With r2SCAN, we obtain for a V_S[0] center in Mn₂HfS₄ (P4₁22) (Wyckoff position 8d at (0.01, 0.25, 0.75), in the S-rich limit) a defect formation enthalpy ΔHf of 3.32 eV.
With r2SCAN, we obtain for a neutral Mg vacancy in C14 YMg2 (P63/mmc) (site 6h at 0.83 0.66 0.25, Mg-rich) a defect formation enthalpy ΔHf of 1.50 eV.
With r2SCAN, we obtain for a V_La[0] center in La₂₁Mn₈C₁₂Bi₇ (Fm3̄m) (lattice site 4a (0 0 0), μ_La at the La-rich limit) a defect formation enthalpy ΔHf of 1.02 eV.
With r2SCAN+U, we obtain for a V_Zn[0] center in ZnFeSn₂O₆ (P1) (Zn-rich) a defect formation enthalpy ΔHf of 2.63 eV.
Calculations on a V_Ag[0] center in CsAgNpS₃ (Cmcm) (Ag-rich) with r2SCAN+rVV10 yield a defect formation enthalpy ΔHf of 1.29 eV.
Calculations on a V_Zr[0] center in HfZrO₄ (P4̄m2) (Zr-rich) with r2SCAN yield a defect formation enthalpy ΔHf of 15.03 eV.
With r2SCAN, we obtain for a V_B[0] center in YBO₂Se (Cmc2₁) (B-rich) a defect formation enthalpy ΔHf of 6.56 eV.
With r2SCAN, we obtain for a neutral Mn vacancy in TaVMn (Cmcm) (Mn-rich) a defect formation enthalpy ΔHf of 2.16 eV.
Calculations on a V_Ta[0] center in D03 TaW₃ (Ta-rich) with r2SCAN (remark: ends as W on Ta's site beside a vacancy of W) yield a defect formation enthalpy ΔHf of 4.23 eV.
Calculations on a V_Ti[0] center in ZrTi₃N₄ (Pm3̄m) (Ti-rich) with r2SCAN yield a defect formation enthalpy ΔHf of 2.59 eV.
With r2SCAN, we obtain for a neutral In vacancy in InGa7N8 (Cm) (In-rich) a defect formation enthalpy ΔHf of 5.81 eV.
With r2SCAN, we obtain for a neutral Al vacancy in Ac3Al2RhO9 (P-3m1) (Al-rich) a defect formation enthalpy ΔHf of 8.35 eV.
Calculations on a V_Rh[0] center in CaRh₃B₂ (P6/mmm) (Rh-rich) with r2SCAN yield a defect formation enthalpy ΔHf of 2.99 eV.
Calculations on a neutral O vacancy in SrAl4O7 (C2/c) (site 8f at 0.12 0.26 0.67, O-rich) with r2SCAN yield a defect formation enthalpy ΔHf of 6.41 eV.
Calculations on a V_Hf[0] center in HfO₂ (Pca2₁) (Hf-rich) with r2SCAN yield a defect formation enthalpy ΔHf of 15.85 eV.
Calculations on a V_O[0] center in monoclinic ZnWO₄ (4g position, fractional coordinates 0.28, 0.39, 0.06, O-rich chemical potential) with r2SCAN yield a defect formation enthalpy ΔHf of 5.24 eV.
With r2SCAN, we obtain for a V_N[0] center in Zr₃TiN₄ (R3̄m) (6c site (0, 0, 0.13), under N-rich conditions) a defect formation enthalpy ΔHf of 3.24 eV.
With r2SCAN, we obtain for a V_S[0] center in wurtzite-stannite Cu₂CdSiS₄ (lattice site 2a (0 0.71 0.34), μ_S at the S-rich limit) a defect formation enthalpy ΔHf of 2.78 eV.
Calculations on a V_Sn[0] center in Heusler Ru₂CrSn (Sn-rich) with r2SCAN (remark: ends as Ru on Sn's site beside a vacancy of Ru) yield a defect formation enthalpy ΔHf of 3.78 eV.
Calculations on a neutral O vacancy in Ca4Al6O12Te (I-43m) (O-rich) with r2SCAN yield a defect formation enthalpy ΔHf of 6.40 eV.
Calculations on a V_Nb[0] center in SrNb₄O₆ (P4/mmm) (Wyckoff position 1d at (0.5, 0.5, 0.5), in the Nb-rich limit) with r2SCAN yield a defect formation enthalpy ΔHf of 1.52 eV.
With r2SCAN, we obtain for a V_Fe[0] center in CsCl-type FeSi (Fe-rich) a defect formation enthalpy ΔHf of 0.53 eV.
With r2SCAN, we obtain for a V_Fe[0] center in MnFe₂Ge₃ (Cmmm) (Fe-rich) a defect formation enthalpy ΔHf of 1.06 eV.
With r2SCAN, we obtain for a V_Ag[0] center in Ca₂Ag₇ (Cmcm) (8g position, fractional coordinates 0.25, 0.92, 0.25, Ag-rich chemical potential) a defect formation enthalpy ΔHf of 0.79 eV.
Calculations on a V_Zr[0] center in ZrS₃ (P2₁/m) (Zr-rich) with r2SCAN+rVV10 yield a defect formation enthalpy ΔHf of 8.47 eV.
Calculations on a V_N[0] center in SrNiN (Pnma) (4c site (0.24, 0.25, 0.31), under N-rich conditions) with r2SCAN yield a defect formation enthalpy ΔHf of 2.57 eV.
Calculations on a neutral F vacancy in Ag2HfF6 (P-62m) (site 3g at 0.66 0 0.5, F-rich) with r2SCAN yield a defect formation enthalpy ΔHf of 4.94 eV.
Calculations on a V_B[0] center in T2-phase Ta₅GeB₂ (B-rich) with r2SCAN yield a defect formation enthalpy ΔHf of 3.72 eV.
Calculations on a neutral Yb vacancy in YbTl (Pm-3m) (Yb-rich) with r2SCAN yield a defect formation enthalpy ΔHf of 1.72 eV.
With r2SCAN, we obtain for a neutral Ge vacancy in Y2GeO5 (C2/c) (Ge-rich) a defect formation enthalpy ΔHf of 9.54 eV.
With r2SCAN, we obtain for a neutral Ni vacancy in NdNiAl4 (Cmcm) (Ni-rich) a defect formation enthalpy ΔHf of 2.12 eV.
Calculations on a V_Si[0] center in YCo₉Si₂ (I4₁/amd) (Si-rich) with r2SCAN yield a defect formation enthalpy ΔHf of 2.47 eV.